Simulation summary

According to r²SCAN+rVV10, Y$_{2}$O$_{2}$Se [#139] has a rigidity modulus of 33 GPa and a Young's modulus of 89 GPa. According to r2SCAN, kotulskite (PdTe) has a rigidity modulus of 19 GPa and a Young's modulus of 54 GPa. According to r2SCAN, NiPd$_{11}$Tl$_{4}$H$_{3}$ [#99] has a rigidity modulus of 43 GPa and a Young's modulus of 118 GPa. At the r2SCAN level, Ta11Au2C9 [R3m] shows a rigidity modulus of 146.5 GPa and a Young's modulus of 374 GPa. At the r²SCAN+U level, NaMn$_{2}$O$_{3}$ [#162] shows a rigidity modulus of 40 GPa and a Young's modulus of 107 GPa. At the r²SCAN+rVV10 level, Ag$_{2}$ZnIn [#63] shows a rigidity modulus of 30 GPa and a Young's modulus of 81 GPa. At the r2SCAN level, Mn$_{2}$SnBi [#62] shows a rigidity modulus of 30 GPa and a Young's modulus of 78 GPa. According to r2SCAN, Ni$_{4}$GaAl$_{2}$ [#139] has a rigidity modulus of 51 GPa and a Young's modulus of 139 GPa.